Relaxed structures from a DFT study of a Si dangling bond (backed by two N and one O) near the interface of Si4O5N2 on Si(001)

They can include metastable forms and reference structures, such as a clean host or a free molecule. Learned potentials proposed many of the starting structures, and made any amorphous part.

A reaction's end (FH7N22O55Si154), relaxed in r2SCAN:
239
Lattice="11.5491 0 0 0 11.5491 0 -0.5436 -0.5228 28.8671" pbc="T T T"
O 10.928 7.304 0.146
O 3.314 11.328 0.334
O 0.406 11.351 0.301
Si 10.311 11.421 0.499
Si 2.206 3.559 0.649
Si 9.314 3.845 0.562
O 5.145 6.028 0.59
Si 4.957 11.259 0.636
Si 4.572 7.54 0.654
Si 5.204 3.284 0.826
Si 9.49 7.451 0.999
Si 2.274 7.591 1.019
Si 1.854 11.354 1.124
Si 9.571 1.792 1.808
O 5.557 8.072 1.84
Si 5.477 5.239 2.032
Si 1.8 5.525 2.02
Si 9.563 9.581 1.958
Si 5.494 1.463 2.141
Si 1.843 1.831 2.231
Si 9.393 5.518 2.222
Si 5.542 9.663 2.289
Si 1.824 9.425 2.382
Si 7.593 1.723 3.261
Si 11.359 1.86 3.41
Si 7.4 5.607 3.407
Si 11.412 5.558 3.426
Si 7.626 9.651 3.387
Si 3.655 5.56 3.503
Si 11.344 9.457 3.514
Si 3.701 1.726 3.63
Si 3.696 9.566 3.74
Si 7.502 3.653 4.728
Si 7.504 7.608 4.7
Si 7.589 -0.066 4.814
Si 11.36 7.498 4.809
Si 11.367 11.45 4.781
Si 3.702 3.688 4.913
Si 11.383 3.703 4.858
Si 3.702 7.512 4.871
Si 3.645 11.449 5.05
Si 9.411 7.531 6.133
Si 9.481 -0.106 6.19
Si 1.749 3.683 6.234
Si 5.649 3.673 6.21
Si 9.418 3.701 6.159
Si 1.738 7.533 6.183
Si 5.645 7.555 6.179
Si 5.662 11.427 6.216
Si 1.671 -0.114 6.25
Si 5.651 5.626 7.548
Si 9.421 5.629 7.537
Si 1.71 9.474 7.53
Si 5.62 9.481 7.546
Si 9.447 9.478 7.505
Si 1.726 1.781 7.608
Si 5.629 1.767 7.588
Si 9.456 1.794 7.566
Si 1.746 5.628 7.574
Si 3.681 1.753 8.915
Si 7.538 1.76 8.938
Si 3.699 5.633 8.911
Si 7.535 5.629 8.945
Si 11.355 5.631 8.922
Si 3.65 9.496 8.864
Si 7.54 9.489 8.903
Si 11.359 9.485 8.898
Si 11.367 1.779 8.952
Si 3.66 7.597 10.248
Si -0.174 -0.161 10.305
Si 3.659 -0.168 10.277
Si 7.524 -0.16 10.313
Si -0.174 3.695 10.288
Si 3.683 3.677 10.255
Si 7.522 3.681 10.271
Si -0.173 7.587 10.267
Si 7.532 7.583 10.274
Si 9.438 3.641 11.61
Si 1.77 3.658 11.632
Si 5.596 3.684 11.623
Si 1.747 7.561 11.649
Si 9.463 7.607 11.622
Si 5.583 7.661 11.602
Si 1.762 -0.171 11.681
Si 5.564 -0.16 11.655
Si 9.457 -0.155 11.674
Si 9.483 5.611 12.83
Si 5.535 5.696 12.838
Si 5.56 1.758 13.011
Si 9.441 1.759 13.05
Si 1.753 5.588 12.957
Si 1.742 1.754 13.055
Si 1.8 9.463 13.074
Si 5.612 9.525 13.103
Si 9.448 9.496 13.067
Si 7.518 5.768 14.024
Si -0.218 5.438 14.244
Si 3.693 5.674 14.301
Si -0.19 1.704 14.438
Si 7.477 1.723 14.375
Si 3.67 1.81 14.431
Si -0.157 9.418 14.395
Si 3.71 9.461 14.52
Si 7.553 9.63 14.503
Si 7.326 3.858 15.277
Si -0.133 7.362 15.525
Si 7.531 7.548 15.561
Si 3.607 3.807 15.738
Si -0.196 -0.243 15.81
Si 3.728 -0.102 15.814
Si -0.27 3.611 15.829
Si 3.727 7.475 15.866
Si 7.611 -0.014 16.054
Si 9.061 3.858 16.743
Si 5.618 4.441 16.79
Si 9.474 7.085 16.77
Si 5.783 6.794 16.909
Si 1.678 6.878 16.924
Si 1.738 0.166 17.021
H 1.721 1.665 17.035
Si 1.698 4.367 17.055
Si 5.569 -0.04 17.313
N 9.275 5.428 17.408
Si 9.664 -0.045 17.478
O 8.296 2.759 17.774
O 1.357 7.849 18.219
O 5.356 10.115 18.218
O 6.039 3.958 18.342
N 5.636 1.349 18.428
N 9.74 7.634 18.416
O 10.227 1.109 18.534
O 1.981 3.688 18.532
O 6.337 6.976 18.453
O 9.435 10.234 18.469
Si 6.895 2.598 18.603
Si 9.693 6.002 18.942
Si 1.83 -0.06 19.356
O 11.122 5.442 19.45
Si 9.367 8.938 19.431
N 3.546 -0.097 19.617
O 3.401 8.671 19.554
Si 4.412 9.944 19.556
Si 1.793 8.373 19.681
Si 4.527 1.327 19.794
Si 7.17 7.052 19.824
N 1.03 1.476 19.944
Si 10.852 1.316 20.038
Si 1.9 3.024 20.015
N 7.777 8.65 20.036
O 7.401 2.307 20.103
N 8.476 5.916 20.125
N 1.169 9.987 20.05
N 3.469 2.539 20.574
O 1.341 7.101 20.665
O 7.542 -0.314 20.822
Si 0.435 5.698 20.811
O 10.355 9.026 20.766
O 5.388 9.71 20.822
O 10.592 -0.009 20.918
O 10.134 2.5 20.888
O 1.304 4.284 20.94
F 6.041 6.757 20.902
Si 6.989 9.736 21.089
Si 7.039 1.181 21.238
Si -0.112 10.191 21.187
N 5.357 1.168 21.342
H 3.592 4.824 21.682
Si 9.014 5.651 21.74
N 10.748 5.883 22.025
H 2.881 0.538 22.087
Si 3.871 1.618 22.085
O 8.629 4.16 22.23
Si 9.251 2.672 22.264
H 4.33 6.003 22.308
O 7.989 1.656 22.455
O 3.601 5.39 22.461
O 8.103 6.696 22.574
O 7.288 9.26 22.619
O 0.543 10.369 22.67
Si 7.218 7.806 23.337
O 5.63 7.415 23.409
O 10.176 2.437 23.555
O 3.964 2.035 23.654
H 1.665 5.462 23.662
Si 10.972 6.194 23.717
O 10.743 7.793 24.01
Si 1.015 10.885 24.165
H 7.061 4.394 24.337
N 0.885 5.532 24.318
O 2.521 -0.07 24.375
O 3.224 8.089 24.369
O 9.683 5.548 24.484
O 0.057 0.546 24.626
Si 4.701 7.514 24.733
Si 3.586 1.041 24.925
Si 10.494 1.668 24.935
N 7.834 7.751 24.935
N 0.879 9.473 25.122
N 7.115 4.96 25.172
Si 8.396 6.088 25.323
Si 10.894 8.759 25.31
O 4.918 0.272 25.436
O 4.603 6.039 25.425
O 9.789 9.927 25.431
O 9.21 0.931 25.596
Si 2.197 8.508 25.579
N 5.38 8.635 25.843
O 11.008 2.779 25.974
Si 1.365 5.573 25.976
N 7.277 10.558 26.033
O 3.034 1.958 26.138
Si 7.063 8.837 26.05
Si 5.744 5.147 26.184
Si 8.904 11.027 26.243
O 1.865 7.086 26.29
O 2.487 4.487 26.414
Si 5.94 -0.073 26.664
O 10.886 7.893 26.671
O 2.961 9.419 26.665
N 5.109 3.671 26.799
Si 3.41 3.296 27.014
N 0.004 5.255 26.984
N 8.87 6.152 26.95
Si 4.452 9.124 27.188
O 6.508 1.303 27.307
Si -0.384 3.616 27.337
O 6.303 6.03 27.44
Si 10.462 6.508 27.409
O 7.463 8.384 27.566
O 9.236 11.023 27.835
Si 6.09 2.756 27.932
N 5.11 10.553 27.898
Si 7.635 6.797 27.958
O 0.734 2.837 28.195
O 4.37 7.906 28.23
O 9.903 3.601 28.316
O 7.443 3.452 28.48
H 1.205 7.319 28.536
N 3.2 2.986 28.731

A reaction's end (FH7N22O55Si154), relaxed in r2SCAN:
239
Lattice="11.5491 0 0 0 11.5491 0 -0.5436 -0.5228 28.8671" pbc="T T T"
O 10.91 7.286 0.155
O 0.398 11.348 0.3
O 3.306 11.323 0.328
Si 10.303 11.416 0.496
Si 9.298 3.838 0.566
O 5.147 6.02 0.593
Si 4.948 11.249 0.631
Si 2.194 3.555 0.655
Si 4.57 7.531 0.655
Si 5.193 3.278 0.826
Si 9.468 7.441 1
Si 2.27 7.585 1.013
Si 1.847 11.349 1.121
Si 9.561 1.786 1.809
O 5.549 8.066 1.845
Si 5.47 5.231 2.037
Si 1.791 5.523 2.021
Si 9.552 9.575 1.954
Si 5.486 1.455 2.138
Si 1.837 1.825 2.233
Si 9.379 5.511 2.226
Si 5.533 9.658 2.289
Si 1.817 9.419 2.377
Si 7.584 1.718 3.261
Si 11.352 1.857 3.41
Si 7.39 5.601 3.414
Si 11.402 5.556 3.426
Si 7.618 9.649 3.386
Si 3.648 5.558 3.504
Si 11.336 9.453 3.509
Si 3.696 1.722 3.63
Si 3.687 9.564 3.739
Si 7.496 3.647 4.732
Si 7.498 7.607 4.701
Si 7.582 -0.069 4.815
Si 11.353 7.497 4.809
Si 11.361 11.445 4.779
Si 3.698 3.685 4.913
Si 11.377 3.701 4.857
Si 3.697 7.51 4.872
Si 3.64 11.445 5.05
Si 9.406 7.531 6.134
Si 9.476 -0.107 6.19
Si 1.744 3.682 6.234
Si 5.643 3.671 6.213
Si 9.413 3.7 6.161
Si 1.733 7.533 6.183
Si 5.64 7.555 6.181
Si 1.665 11.434 6.25
Si 5.657 11.425 6.218
Si 5.648 5.626 7.549
Si 9.418 5.629 7.538
Si 1.707 9.474 7.531
Si 5.617 9.481 7.548
Si 9.443 9.478 7.507
Si 1.723 1.78 7.607
Si 5.625 1.766 7.59
Si 9.454 1.793 7.567
Si 1.743 5.628 7.574
Si 3.678 1.754 8.916
Si 7.536 1.761 8.94
Si 3.697 5.635 8.912
Si 7.533 5.631 8.946
Si 11.353 5.633 8.922
Si 3.647 9.498 8.866
Si 7.537 9.491 8.906
Si 11.357 9.486 8.9
Si 11.365 1.781 8.953
Si 3.66 7.599 10.25
Si -0.174 -0.159 10.306
Si 3.659 -0.165 10.279
Si 7.524 -0.157 10.316
Si -0.173 3.697 10.288
Si 3.683 3.679 10.255
Si 7.521 3.684 10.272
Si -0.173 7.589 10.269
Si 7.531 7.585 10.276
Si 9.439 3.644 11.61
Si 1.771 3.662 11.633
Si 5.596 3.687 11.624
Si 9.463 7.611 11.624
Si 5.582 7.665 11.605
Si 1.763 -0.166 11.682
Si 5.564 -0.155 11.657
Si 9.457 -0.15 11.676
Si 1.748 7.565 11.652
Si 9.486 5.614 12.831
Si 5.535 5.699 12.84
Si 5.562 1.763 13.014
Si 1.756 5.592 12.96
Si 1.746 1.76 13.056
Si 9.444 1.764 13.052
Si 1.803 9.469 13.076
Si 5.614 9.53 13.105
Si 9.451 9.502 13.068
Si 7.52 5.77 14.024
Si -0.215 5.445 14.246
Si 3.695 5.679 14.306
Si -0.184 1.713 14.439
Si 7.481 1.729 14.378
Si 3.673 1.817 14.435
Si -0.153 9.428 14.396
Si 3.713 9.469 14.524
Si 7.558 9.637 14.505
Si 7.329 3.863 15.283
Si -0.128 7.372 15.525
Si 7.536 7.552 15.555
Si 3.609 3.813 15.745
Si -0.184 -0.231 15.811
Si 3.735 -0.093 15.819
Si -0.265 3.619 15.832
Si 3.729 7.484 15.868
Si 7.62 -0.006 16.058
Si 9.067 3.865 16.747
Si 5.622 4.446 16.797
Si 9.48 7.093 16.767
Si 5.789 6.8 16.904
Si 1.68 6.889 16.928
Si 1.747 0.181 17.029
H 1.729 1.68 17.038
Si 1.699 4.382 17.061
Si 5.579 -0.032 17.317
N 9.289 5.437 17.407
Si 9.68 -0.028 17.478
O 8.302 2.769 17.781
O 1.358 7.852 18.229
O 5.361 10.119 18.215
N 5.649 1.351 18.438
O 6.042 3.964 18.351
O 6.357 6.991 18.44
N 9.747 7.646 18.413
O 10.248 1.126 18.533
O 1.974 3.723 18.547
O 9.457 10.249 18.468
Si 6.902 2.604 18.613
Si 9.705 6.014 18.94
Si 1.843 -0.043 19.366
Si 9.38 8.953 19.427
O 11.136 5.458 19.454
N 3.556 -0.092 19.622
O 3.409 8.677 19.551
Si 4.42 9.95 19.555
Si 1.802 8.384 19.686
Si 4.538 1.328 19.806
Si 7.186 7.076 19.812
Si 10.871 1.333 20.039
N 1.049 1.499 19.953
Si 1.925 3.052 20.027
N 7.792 8.672 20.03
O 7.409 2.32 20.113
N 8.482 5.929 20.117
N 1.182 9.999 20.056
N 3.497 2.559 20.558
O 1.356 7.112 20.679
O 7.547 -0.3 20.828
Si 0.444 5.712 20.817
O 10.366 9.035 20.763
O 5.396 9.718 20.82
O 10.607 0.003 20.913
O 10.15 2.512 20.892
F 6.046 6.808 20.884
O 1.326 4.308 20.97
Si 6.996 9.749 21.088
Si -0.104 10.201 21.186
Si 7.046 1.197 21.25
N 5.365 1.177 21.357
H 4.953 4.438 21.381
Si 9.01 5.652 21.732
N 10.746 5.881 22.024
H 2.884 0.613 22.087
Si 3.896 1.677 22.099
O 8.636 4.163 22.219
Si 9.26 2.679 22.265
O 5.134 4.46 22.327
O 8.009 1.655 22.462
H 5.273 5.396 22.516
O 8.102 6.705 22.559
O 7.282 9.264 22.619
O 0.536 10.368 22.676
Si 7.22 7.809 23.33
O 5.636 7.387 23.403
O 10.19 2.452 23.557
O 3.961 2.045 23.684
H 1.32 4.803 23.705
Si 10.956 6.166 23.717
O 10.789 7.753 24.06
Si 1.01 10.887 24.167
H 7.005 4.43 24.291
N 0.855 5.467 24.311
O 2.52 -0.078 24.37
O 3.224 8.09 24.351
O 9.645 5.537 24.459
O 0.058 0.553 24.629
Si 4.697 7.507 24.718
Si 3.583 1.029 24.928
Si 10.49 1.67 24.937
N 7.835 7.749 24.928
N 0.875 9.481 25.131
N 7.091 4.956 25.153
Si 8.375 6.077 25.316
Si 10.899 8.754 25.338
O 4.912 0.254 25.435
O 4.579 6.025 25.402
O 9.787 9.919 25.428
O 9.206 0.925 25.589
Si 2.191 8.5 25.557
N 5.377 8.62 25.834
O 11.001 2.782 25.98
Si 1.348 5.545 25.965
Si 7.061 8.829 26.044
N 7.273 10.551 26.032
O 3.026 1.931 26.154
Si 5.725 5.136 26.17
O 1.812 7.073 26.23
Si 8.9 11.021 26.238
O 2.47 4.458 26.392
Si 5.934 -0.084 26.664
O 10.87 7.907 26.71
O 2.955 9.38 26.666
N 5.092 3.664 26.797
N 8.861 6.141 26.942
Si 3.398 3.277 27.015
N 0 5.252 27.003
Si 4.451 9.104 27.184
O 6.494 1.295 27.309
Si -0.397 3.613 27.348
O 6.289 6.022 27.422
Si 10.451 6.503 27.418
O 7.455 8.373 27.56
O 9.233 11.021 27.83
Si 6.077 2.749 27.93
Si 7.621 6.784 27.949
N 5.103 10.537 27.893
O 0.719 2.829 28.203
O 4.375 7.887 28.228
O 9.887 3.595 28.32
O 7.428 3.447 28.48
H 1.204 7.308 28.527
N 3.188 2.985 28.734

A reaction's end (FH7N22O55Si154), relaxed in r2SCAN:
239
Lattice="11.5491 0 0 0 11.5491 0 -0.5436 -0.5228 28.8671" pbc="T T T"
O 10.917 7.291 0.164
O 0.397 11.348 0.301
O 3.306 11.326 0.336
Si 10.302 11.415 0.496
Si 9.3 3.835 0.571
O 5.143 6.02 0.597
Si 4.948 11.254 0.638
Si 2.191 3.553 0.653
Si 4.567 7.531 0.666
Si 5.19 3.274 0.831
Si 9.474 7.445 1.007
Si 2.268 7.584 1.023
Si 1.845 11.349 1.125
Si 9.561 1.784 1.812
O 5.549 8.064 1.854
Si 5.47 5.229 2.038
Si 1.79 5.519 2.023
Si 9.553 9.578 1.959
Si 5.485 1.454 2.146
Si 1.834 1.825 2.234
Si 9.382 5.511 2.227
Si 5.534 9.659 2.292
Si 1.817 9.421 2.382
Si 7.585 1.718 3.265
Si 11.351 1.856 3.412
Si 7.391 5.6 3.413
Si 11.403 5.555 3.428
Si 7.619 9.649 3.388
Si 3.647 5.556 3.505
Si 11.337 9.454 3.514
Si 3.693 1.722 3.634
Si 3.687 9.565 3.741
Si 7.497 3.647 4.733
Si 7.499 7.606 4.7
Si 7.583 -0.07 4.817
Si 11.354 7.496 4.81
Si 11.361 11.446 4.782
Si 3.697 3.684 4.915
Si 11.377 3.7 4.859
Si 3.697 7.51 4.871
Si 3.639 11.445 5.053
Si 9.406 7.53 6.133
Si 9.476 -0.108 6.191
Si 1.745 3.682 6.234
Si 5.644 3.67 6.212
Si 9.413 3.699 6.161
Si 1.735 7.532 6.182
Si 5.64 7.554 6.179
Si 5.658 11.424 6.218
Si 1.665 11.433 6.251
Si 5.649 5.625 7.547
Si 9.419 5.628 7.537
Si 1.709 9.473 7.53
Si 5.618 9.479 7.546
Si 9.444 9.476 7.505
Si 1.725 1.78 7.607
Si 5.627 1.765 7.589
Si 9.454 1.792 7.567
Si 1.744 5.628 7.573
Si 3.68 1.753 8.914
Si 7.537 1.76 8.938
Si 3.698 5.634 8.909
Si 7.533 5.631 8.944
Si 11.355 5.633 8.92
Si 3.649 9.496 8.864
Si 7.538 9.49 8.904
Si 11.358 9.485 8.897
Si 11.366 1.78 8.95
Si 3.662 7.597 10.247
Si -0.172 -0.16 10.302
Si 3.661 -0.167 10.276
Si 7.526 -0.159 10.313
Si -0.171 3.696 10.284
Si 3.686 3.678 10.252
Si 7.523 3.683 10.27
Si -0.172 7.588 10.265
Si 7.533 7.583 10.274
Si 9.443 3.644 11.604
Si 1.773 3.661 11.627
Si 5.598 3.687 11.62
Si 1.75 7.563 11.647
Si 9.466 7.609 11.62
Si 5.585 7.663 11.602
Si 1.765 -0.168 11.678
Si 5.566 -0.157 11.654
Si 9.46 -0.151 11.671
Si 9.492 5.613 12.825
Si 5.539 5.697 12.838
Si 5.565 1.762 13.009
Si 9.448 1.764 13.044
Si 1.758 5.59 12.953
Si 1.747 1.758 13.051
Si 1.806 9.467 13.07
Si 5.617 9.528 13.101
Si 9.455 9.5 13.062
Si 7.526 5.77 14.017
Si -0.21 5.44 14.241
Si 3.695 5.677 14.3
Si -0.182 1.711 14.433
Si 7.486 1.731 14.368
Si 3.675 1.817 14.428
Si -0.149 9.423 14.39
Si 3.715 9.467 14.517
Si 7.562 9.636 14.498
Si 7.337 3.863 15.276
Si -0.122 7.367 15.519
Si 7.546 7.551 15.549
Si 3.612 3.812 15.739
Si -0.184 -0.235 15.802
Si 3.735 -0.094 15.81
Si -0.261 3.615 15.829
Si 3.73 7.482 15.861
Si 7.628 -0.004 16.044
Si 9.072 3.863 16.745
Si 5.627 4.448 16.784
Si 9.489 7.086 16.763
Si 5.793 6.803 16.89
Si 1.683 6.886 16.926
Si 1.746 0.181 17.018
H 1.73 1.68 17.028
Si 1.705 4.378 17.059
Si 5.587 -0.021 17.296
N 9.295 5.432 17.408
Si 9.681 -0.035 17.47
O 8.306 2.768 17.779
O 1.359 7.844 18.23
O 5.387 10.127 18.201
O 6.048 3.97 18.337
N 5.648 1.358 18.421
O 6.346 7.007 18.426
N 9.771 7.641 18.401
O 10.246 1.123 18.521
O 1.984 3.718 18.545
O 9.455 10.242 18.457
Si 6.901 2.61 18.604
Si 9.715 6.013 18.941
Si 1.837 -0.049 19.354
Si 9.384 8.94 19.413
O 11.146 5.455 19.455
O 3.424 8.662 19.506
Si 4.419 9.952 19.51
N 3.558 -0.097 19.594
Si 1.805 8.384 19.684
Si 4.538 1.327 19.787
Si 7.157 7.042 19.825
N 1.046 1.494 19.945
Si 10.867 1.327 20.028
Si 1.926 3.044 20.024
N 7.795 8.649 20.006
N 1.175 9.995 20.038
O 7.398 2.312 20.106
N 8.497 5.93 20.118
N 3.49 2.535 20.563
H 5.126 6.907 20.743
O 1.373 7.105 20.677
O 7.541 -0.318 20.802
Si 0.451 5.708 20.82
O 10.365 9.028 20.754
O 5.396 9.685 20.797
O 10.6 -0.004 20.895
O 10.144 2.505 20.884
O 6.041 6.7 20.948
O 1.333 4.301 20.97
Si 7.019 9.722 21.063
Si 7.042 1.176 21.232
Si -0.107 10.196 21.178
N 5.359 1.144 21.342
Si 9.014 5.649 21.733
N 10.754 5.87 22.03
H 4.142 9.494 22.033
H 2.865 0.563 22.083
Si 3.874 1.621 22.074
O 8.626 4.156 22.218
F 3.224 9.567 22.211
Si 9.253 2.671 22.257
O 7.999 1.644 22.446
O 8.127 6.703 22.58
O 7.279 9.254 22.6
O 0.505 10.375 22.675
Si 7.204 7.795 23.321
O 5.611 7.447 23.419
O 3.963 2.047 23.648
O 10.177 2.442 23.553
H 1.28 4.758 23.744
Si 10.96 6.167 23.724
O 10.79 7.752 24.067
Si 1.01 10.885 24.159
H 7.068 4.378 24.347
N 0.864 5.477 24.322
O 2.509 -0.054 24.375
O 3.212 8.041 24.408
O 9.652 5.534 24.47
O 0.052 0.549 24.628
Si 4.696 7.498 24.748
Si 3.581 1.044 24.918
Si 10.487 1.666 24.935
N 7.819 7.744 24.927
N 0.876 9.484 25.133
N 7.113 4.945 25.182
Si 8.384 6.086 25.323
Si 10.899 8.759 25.34
O 4.912 0.273 25.431
O 4.603 6.009 25.414
O 9.781 9.919 25.427
O 9.202 0.926 25.593
Si 2.181 8.499 25.584
N 5.37 8.622 25.858
O 11.001 2.784 25.971
Si 1.344 5.553 25.982
Si 7.054 8.829 26.048
N 7.267 10.552 26.029
O 3.029 1.96 26.133
Si 5.744 5.131 26.191
Si 8.896 11.021 26.238
O 1.784 7.08 26.27
O 2.476 4.474 26.408
Si 5.93 -0.081 26.663
O 10.866 7.916 26.717
O 2.945 9.388 26.687
N 5.1 3.662 26.808
Si 3.402 3.288 27.02
N -0.005 5.25 27.014
N 8.866 6.152 26.95
Si 4.443 9.111 27.199
O 6.499 1.294 27.311
Si -0.401 3.609 27.346
O 6.297 6.026 27.44
Si 10.455 6.511 27.426
O 7.46 8.381 27.564
O 9.229 11.019 27.831
Si 6.078 2.743 27.941
N 5.098 10.548 27.897
Si 7.629 6.795 27.958
O 0.718 2.827 28.199
O 4.371 7.895 28.244
O 9.881 3.578 28.315
O 7.424 3.445 28.495
H 1.204 7.31 28.537
N 3.187 2.98 28.734

A reaction's end (FH7N22O55Si154), relaxed in r2SCAN:
239
Lattice="11.5491 0 0 0 11.5491 0 -0.5436 -0.5228 28.8671" pbc="T T T"
O 10.91 7.29 0.157
O 3.306 11.326 0.329
O 0.399 11.351 0.3
Si 10.304 11.42 0.496
Si 9.297 3.841 0.565
O 5.139 6.021 0.597
Si 4.949 11.253 0.631
Si 2.192 3.558 0.658
Si 4.569 7.535 0.657
Si 5.191 3.28 0.827
Si 9.47 7.447 1.002
Si 2.269 7.588 1.014
Si 1.847 11.352 1.122
Si 9.562 1.789 1.809
O 5.551 8.068 1.845
Si 5.468 5.232 2.038
Si 1.791 5.526 2.023
Si 9.553 9.579 1.956
Si 5.485 1.456 2.139
Si 1.836 1.827 2.235
Si 9.38 5.514 2.225
Si 5.535 9.661 2.288
Si 1.817 9.422 2.378
Si 7.584 1.72 3.262
Si 11.351 1.858 3.411
Si 7.39 5.602 3.412
Si 11.402 5.558 3.427
Si 7.618 9.65 3.387
Si 3.647 5.559 3.506
Si 11.337 9.455 3.511
Si 3.696 1.722 3.632
Si 3.688 9.565 3.739
Si 7.496 3.649 4.732
Si 7.498 7.607 4.701
Si 7.583 -0.068 4.816
Si 11.354 7.498 4.81
Si 11.361 11.447 4.781
Si 3.697 3.685 4.915
Si 11.377 3.702 4.858
Si 3.697 7.512 4.872
Si 3.64 11.445 5.051
Si 9.406 7.531 6.134
Si 9.476 -0.107 6.191
Si 1.744 3.682 6.235
Si 5.644 3.671 6.213
Si 9.413 3.7 6.161
Si 1.734 7.533 6.184
Si 5.64 7.555 6.181
Si 5.657 11.425 6.218
Si 1.666 11.433 6.251
Si 5.649 5.626 7.549
Si 9.418 5.629 7.538
Si 1.708 9.474 7.532
Si 5.617 9.48 7.548
Si 9.444 9.477 7.507
Si 1.724 1.78 7.608
Si 5.626 1.766 7.59
Si 9.454 1.792 7.568
Si 1.744 5.628 7.575
Si 3.679 1.753 8.917
Si 7.536 1.76 8.94
Si 3.698 5.633 8.912
Si 7.533 5.63 8.947
Si 11.354 5.632 8.923
Si 3.648 9.496 8.867
Si 7.538 9.49 8.907
Si 11.357 9.485 8.9
Si 11.366 1.779 8.953
Si -0.173 -0.16 10.306
Si 3.66 -0.167 10.279
Si 7.524 -0.159 10.316
Si -0.172 3.695 10.289
Si 3.684 3.677 10.256
Si 7.522 3.682 10.273
Si -0.173 7.588 10.268
Si 3.661 7.597 10.25
Si 7.532 7.583 10.277
Si 9.44 3.642 11.61
Si 1.771 3.66 11.633
Si 5.597 3.685 11.624
Si 9.464 7.608 11.624
Si 5.583 7.662 11.606
Si 1.764 -0.169 11.682
Si 5.565 -0.158 11.658
Si 9.458 -0.153 11.676
Si 1.748 7.562 11.651
Si 9.488 5.612 12.831
Si 5.537 5.696 12.842
Si 5.563 1.76 13.014
Si 1.756 5.589 12.959
Si 1.746 1.756 13.056
Si 9.445 1.761 13.052
Si 1.804 9.466 13.076
Si 5.615 9.527 13.106
Si 9.452 9.498 13.068
Si 7.522 5.767 14.025
Si -0.214 5.44 14.247
Si 3.694 5.676 14.306
Si -0.183 1.709 14.439
Si 7.482 1.725 14.378
Si 3.674 1.813 14.435
Si -0.151 9.423 14.396
Si 3.714 9.466 14.524
Si 7.559 9.633 14.505
Si 7.332 3.859 15.283
Si -0.125 7.367 15.525
Si 7.538 7.548 15.558
Si 3.609 3.809 15.744
Si -0.183 -0.237 15.811
Si 3.736 -0.097 15.82
Si -0.264 3.613 15.833
Si 3.729 7.48 15.868
Si 7.621 -0.011 16.057
Si 9.068 3.857 16.749
Si 5.622 4.443 16.792
Si 9.483 7.087 16.767
Si 5.788 6.797 16.903
Si 1.682 6.882 16.929
Si 1.747 0.175 17.028
H 1.729 1.674 17.039
Si 1.701 4.375 17.063
Si 5.582 -0.037 17.316
N 9.293 5.43 17.409
Si 9.679 -0.036 17.477
O 8.303 2.763 17.787
O 1.36 7.843 18.232
O 5.366 10.112 18.212
O 6.044 3.962 18.343
N 5.653 1.344 18.439
O 6.353 6.985 18.442
N 9.755 7.639 18.412
O 10.246 1.118 18.533
O 1.974 3.716 18.549
O 9.457 10.241 18.467
Si 6.898 2.603 18.611
Si 9.712 6.007 18.94
Si 1.846 -0.052 19.365
Si 9.383 8.944 19.426
O 11.14 5.451 19.46
N 3.559 -0.103 19.617
O 3.413 8.668 19.551
Si 4.424 9.942 19.552
Si 1.806 8.376 19.687
Si 4.538 1.32 19.807
Si 7.185 7.065 19.812
Si 10.875 1.324 20.036
N 1.05 1.49 19.951
Si 1.932 3.042 20.029
N 7.793 8.66 20.028
O 7.395 2.335 20.122
N 8.488 5.925 20.117
N 1.184 9.99 20.056
N 3.496 2.54 20.56
O 1.361 7.104 20.682
O 7.557 -0.305 20.811
Si 0.453 5.704 20.821
O 10.367 9.029 20.764
O 5.403 9.707 20.815
O 10.608 -0.004 20.913
O 10.153 2.505 20.89
F 6.054 6.767 20.888
O 1.329 4.297 20.975
Si 7.002 9.744 21.081
Si 7.046 1.183 21.241
Si -0.101 10.195 21.186
N 5.369 1.153 21.354
Si 9.024 5.663 21.732
H 6.46 4.117 21.964
N 10.752 5.877 22.029
H 2.903 0.597 22.093
Si 3.904 1.673 22.095
O 8.627 4.162 22.193
Si 9.262 2.676 22.259
H 5.344 5.097 22.268
O 8.007 1.656 22.452
O 5.668 4.22 22.504
O 8.104 6.705 22.558
O 7.3 9.27 22.612
O 0.54 10.364 22.674
Si 7.224 7.816 23.33
O 5.641 7.414 23.401
O 10.182 2.468 23.559
O 3.951 2.06 23.677
Si 10.958 6.17 23.723
H 1.217 4.696 23.756
O 10.804 7.756 24.065
Si 1.011 10.894 24.165
H 6.888 4.554 24.255
N 0.858 5.465 24.309
O 3.227 8.1 24.35
O 2.517 -0.067 24.373
O 9.638 5.544 24.453
O 0.053 0.562 24.611
Si 4.702 7.517 24.715
Si 3.582 1.042 24.925
Si 10.49 1.679 24.935
N 7.843 7.76 24.926
N 0.875 9.492 25.135
N 7.085 4.967 25.165
Si 8.37 6.082 25.318
Si 10.901 8.762 25.342
O 4.912 0.266 25.431
O 4.58 6.037 25.405
O 9.789 9.927 25.427
O 9.209 0.934 25.592
Si 2.192 8.509 25.554
N 5.38 8.627 25.837
O 11.015 2.788 25.974
Si 1.345 5.55 25.967
Si 7.064 8.837 26.043
N 7.274 10.56 26.03
O 3.027 1.943 26.152
Si 5.725 5.153 26.184
O 1.799 7.08 26.217
Si 8.901 11.029 26.238
O 2.467 4.466 26.397
Si 5.933 -0.076 26.66
O 10.865 7.913 26.713
O 2.956 9.381 26.669
N 5.089 3.678 26.806
N 8.858 6.144 26.944
Si 3.397 3.286 27.019
N -0.002 5.256 27.008
Si 4.453 9.109 27.185
O 6.492 1.304 27.306
Si -0.397 3.616 27.348
O 6.284 6.031 27.445
Si 10.448 6.508 27.42
O 7.46 8.381 27.558
O 9.234 11.026 27.83
Si 6.073 2.756 27.931
N 5.102 10.545 27.891
Si 7.622 6.794 27.954
O 0.714 2.833 28.208
O 4.376 7.894 28.231
O 9.878 3.588 28.308
O 7.422 3.453 28.488
H 1.205 7.309 28.526
N 3.184 2.987 28.736
